Calculations on Ta$_{2}$CaLi$_{2}$O$_{7}$ [#139] with GGA-PBE yield an average electron effective mass of 0.44 m_0. Calculations on Al3B5N8 [Cm] (-1% uniaxial strain along [100]) with optB88-vdW yield an average electron effective mass of 0.42 m_0. With GGA-PBE, we obtain for Pb2AlNbO6 [P4/mmm] (remark: doubtful) an average electron effective mass of 0.43 m_0. Calculations on ZrCaO$_{3}$ [#8] ((010) plane strained biaxially by -0.8%) with GGA-PBE yield an average electron effective mass of 1.20 m_0.